r2SCAN ΔSCF on r2SCAN+rVV10 geometries gives a surface Hf atom (bonded to 5 F and O, and to Cl of the adsorbate; 1.8 Å below the adsorbate-free surface's top heavy atom) beside intact adsorbed ZrCl4 on HfO₂ (amorphous, 6.7 surface F per nm²) (adsorption density 0.84 nm⁻²) (remark: its lab check passed, but had no case like this; one small patch, and a learned potential made the glass; the surface is metastable, as it has a lower form; a bond of the surface opens; less sure for a transition metal in a compound) a Hf 4f7/2 CLS relative to the substrate component of 1.21 eV, a ΔBE_initial(Hf 4f7/2) vs. substrate peak of 0.62 eV and a final-state contribution to the Hf 4f7/2 core-level shift relative to the substrate peak of 0.59 eV.